When LiScNpS₄ in Imma, No. 74 is calculated with DFT-r2SCAN, the nearest-neighbour bond length d(Li–S) is 2.50 Å, the nearest-neighbour bond length d(Sc–S) is 2.60 Å and the nearest-neighbour bond length d(Np–S) is 2.68 Å.

We ran r²SCAN+rVV10 on C₄H₁₂ClP in P6₃mc, No. 186 and found that its nearest-neighbour bond length d(C–H) is 1.09 Å, its nearest-neighbour bond length d(C–P) is 1.78 Å and its nearest-neighbour bond length d(H–Cl) is 2.70 Å.

When ZrAu₄Al₃ in R3̄m, No. 166 is calculated with DFT-r2SCAN, the nearest-neighbour bond length d(Au–Al) is 2.60 Å and the nearest-neighbour bond length d(Zr–Au) is 2.91 Å.

When Sc₂GaAl₃ in Fmmm, No. 69 is calculated with DFT-r2SCAN, the nearest-neighbour bond length d(Ga–Al) is 2.53 Å and the nearest-neighbour bond length d(Sc–Al) is 3.00 Å.

When SrPdNpO6 in P-31c is calculated with DFT-r2SCAN, the nearest-neighbour bond length d(Pd–O) is 2.01 Å, the nearest-neighbour bond length d(Np–O) is 2.07 Å and the nearest-neighbour bond length d(Sr–O) is 2.52 Å.

When OF₂ in Pnma, No. 62 is calculated with r²SCAN+rVV10, the nearest-neighbour bond length d(O–F) is 1.40 Å.

We ran DFT-r2SCAN on Rb2AcNpO6 in Fm-3m and found that its nearest-neighbour bond length d(Np–O) is 2.02 Å, its nearest-neighbour bond length d(Ac–O) is 2.47 Å and its nearest-neighbour bond length d(Rb–O) is 3.19 Å.

When Cr2Fe3Rh4 in C2/m is calculated with DFT-r2SCAN, the distance between nearest iron atoms is 2.59 Å, the nearest-neighbour bond length d(Fe–Rh) is 2.59 Å and the nearest-neighbour bond length d(Cr–Rh) is 2.60 Å.

When La₃Pt₄Ge₆ in P2₁/m, No. 11 is calculated with DFT-r2SCAN, the nearest-neighbour bond length d(Pt–Ge) is 2.47 Å and the nearest-neighbour bond length d(La–Ge) is 3.11 Å.

When RuRhIn2 in Fm-3m is calculated with DFT-r2SCAN, the nearest-neighbour bond length d(Rh–In) is 2.77 Å and the nearest-neighbour bond length d(Ru–In) is 2.77 Å.

When RbAgMg₂Br₆ in C2/c, No. 15 is calculated with r²SCAN+rVV10, the nearest-neighbour bond length d(Mg–Br) is 2.47 Å, the nearest-neighbour bond length d(Ag–Br) is 2.63 Å and the nearest-neighbour bond length d(Rb–Br) is 3.27 Å.

When Sr₄Ta₃VO₁₂ in Im3̄m, No. 229 is calculated with r²SCAN+U, the nearest-neighbour bond length d(Ta–O) is 1.96 Å, the nearest-neighbour bond length d(V–O) is 2.06 Å and the nearest-neighbour bond length d(Sr–O) is 2.84 Å.

When MnPaNpO₆ in C2/c, No. 15 is calculated with r²SCAN+U, the nearest-neighbour bond length d(Np–O) is 2.07 Å, the nearest-neighbour bond length d(Pa–O) is 2.13 Å and the nearest-neighbour bond length d(Mn–O) is 2.15 Å.

When C₂₂H₁₃BrO₃ in P1̄, No. 2 is calculated with r²SCAN+rVV10, the nearest-neighbour bond length d(C–H) is 1.08 Å, the nearest-neighbour bond length d(C–O) is 1.22 Å, the distance between nearest carbon atoms is 1.35 Å and the nearest-neighbour bond length d(C–Br) is 1.89 Å.

When BaPuV₂O₈ in C2/m, No. 12 is calculated with DFT-r2SCAN, the nearest-neighbour bond length d(V–O) is 1.65 Å, the nearest-neighbour bond length d(Pu–O) is 2.19 Å and the nearest-neighbour bond length d(Ba–O) is 2.74 Å.

When HoAu₂Si₂ in I4/mmm, No. 139 is calculated with DFT-r2SCAN, the distance between nearest silicon atoms is 2.28 Å, the nearest-neighbour bond length d(Au–Si) is 2.54 Å and the nearest-neighbour bond length d(Ho–Si) is 3.20 Å.